Calculated properties

BaCaSr₂Zn₂Bi₄ [Cm, monoclinic] (+3% biaxial strain in the (001) plane) was studied in r2SCAN, where its volume per atom equals 35.0 Å3/atom.

TiGa₇ [Fm3̄m, cubic] (+1% biaxial strain in the (001) plane) was studied in MACE-MPA-0 (machine-learned potential), where its volume per atom equals 17.2 Å3/atom.

Ag₅Pd₅Sn₂ [Pmmm, orthorhombic] was studied in PBEsol, where its volume per atom equals 16.4 Å3/atom.

ScBi3Sb2Te9 [P3m1] (+0.5% uniaxial strain along [11-20]) was studied in r2SCAN+D3(BJ), where its volume per atom equals 33.5 Å3/atom.

Within SevenNet-0 (machine-learned potential), Nb5Ru [P4/mmm] is found to have a volume per atom of 17.5 Å3/atom.

Within SevenNet-l3i5 (machine-learned potential), La₄ScSbSe₂ [P2/m, monoclinic] (remark: doubtful: it relaxed to a cell whose proportions differ from the given one's by over 8%) is found to have a volume per atom of 32.3 Å3/atom.

Ni2Mo2Si3Ge [P4mm] was studied in PET-OMat-S (machine-learned potential), where its volume per atom equals 13.2 Å3/atom.

GaSnO3 [P-31m] was studied in r2SCAN+D3(BJ), where its volume per atom equals 14.6 Å3/atom.

Within r2SCAN, HfCr2N [Immm] is found to have a volume per atom of 13.5 Å3/atom.

Ni₄TiSi₃ [Cmm2, orthorhombic] was studied in HSE06, where its volume per atom equals 11.7 Å3/atom.

AgSbSn [R3̄m, rhombohedral] was studied in LDA, where its volume per atom equals 24.5 Å3/atom.

potassium hexaiodotellurate (K₂TeI₆) [I4/m, tetragonal] was studied in PET-MAD-S 1.6 (machine-learned potential), where its volume per atom equals 42.9 Å3/atom.

Within r2SCAN, CuAlF4 [P-43m] is found to have a volume per atom of 13.5 Å3/atom.

Within MS0, CaAu2SiSe4 [I222] is found to have a volume per atom of 27.5 Å3/atom.

Au₂AgIn₂Sn [R3m, rhombohedral] (-1.2% biaxial strain in the (0001) plane) was studied in r2SCAN, where its volume per atom equals 22.9 Å3/atom.

BaSrZr₂O₆ [R3m, rhombohedral] (at 5 GPa) was studied in rigid-ion Morse (force field) (remark: doubtful), where its volume per atom equals 14.2 Å3/atom.

Ti3Co4 [I4/mmm] was studied in SevenNet-l3i5 (machine-learned potential) (remark: doubtful: it relaxed to a cell whose proportions differ from the given one's by over 8%), where its volume per atom equals 12.9 Å3/atom.

Within r2SCAN, Ti₂Pt₂InSb [I4̄2d, tetragonal] (-1.2% biaxial strain in the (001) plane) is found to have a volume per atom of 19.6 Å3/atom.

Ba₂MgSe₂F₂ [P4̄m2, tetragonal] was studied in PBEsol, where its volume per atom equals 23.9 Å3/atom.

InGaAsSb [Pmmn, orthorhombic] was studied in PBEsol, where its volume per atom equals 22.4 Å3/atom.

Within PBEsol, V2MoAl [P42/mmc] is found to have a volume per atom of 14.0 Å3/atom.

Sn₃Cd₃STe₅ [Cm, monoclinic] was studied in PBEsol, where its volume per atom equals 27.7 Å3/atom.

Within r2SCAN, MgV₂S₄ [Pnnm, orthorhombic] is found to have a volume per atom of 16.5 Å3/atom.

Mn₃B₂ [P4/mbm, tetragonal] (at 6 GPa) was studied in PET-OMat-S (machine-learned potential), where its volume per atom equals 8.6 Å3/atom.